rhombohedral Fe2MnY4B6 (R-3m) by GGA-PBE → largest local magnetic moment (spin contribution) 3.700 Bohr magnetons
WPtS4 (P-6m2) by PBE+D3(BJ) → mean density of states in a window of roughly ±0.2 eV centred on EF 0.521 states/eV per atom
orthorhombic AlCuTa (Amm2), external pressure of 4 GPa by GGA-PBEsol → calculated VBM–CBM gap 0.0 eV
tetragonal IrLaGe (I41md), lattice parameters set to LaAlGe values by r²SCAN → compression modulus 96 GPa
beta-sodium disulfide, (11-20) biaxial strain, ε = -1.5% by HSE06@PBE → calculated VBM–CBM gap 2.4 eV
ScVCl8 (P2) by PBE+D3(BJ) → formation enthalpy -1.5 eV atom⁻¹
rhombohedral Co7Mo3Nb2Ta (R3m) by GGA-PBEsol → formation enthalpy -0.2 eV atom⁻¹
CoSnN2 (P3m1) by PET-OMat-S (machine-learned potential) → minimum optical phonon frequency ω_min at the Γ point (imaginary modes negative) 79.35 1/cm
cubic FeMnSc2O6 (Fm-3m) by PBE+U → total magnetic moment per atom 0.7 μ_B/atom
wurtzite ZnS (P63mc), -2.4% biaxial strain in the (0001) plane by GGA-PBE → unit-cell edge length a 3.754 Å, c-axis length 6.396 Å, crystallographic density Dx 4.145 g/cc, average nearest-neighbor distance 2.327 Å, d_min(Zn–first shell) 2.327 Å, largest Zn–ligand distance in the first coordination shell 2.350 Å; vs observed: unstrained ZnS (hexagonal, P63mc): a = 3.82, c = 6.26 Å; unstrained ZnS (wurtzite 2H, P63mc): density 4.09 g/cm³ (X-ray density)
rhombohedral ZnHgSeTe (R3m), +1% strain applied along the [11-20] axis by HSE (remark: doubtful: it includes the strain energy of another functional's geometry) → ΔE vs. the undeformed cell 1.134 meV/atom
CuAu-ordered GaAlAs2 by GGA-PBEsol → G_VRH 40.41 GPa, Young's modulus (Voigt–Reuss–Hill average) 102.0 GPa, ΔE relative to Pmn21 -7.21 meV/atom